First-principles data

Crystal; Space group; Theory; Relative change in ρ at one-tenth of the assumed scattering rate [%]
NiSc; Pm3̄m; r2SCAN+DMFT at 600 K with a fixed double counting; 89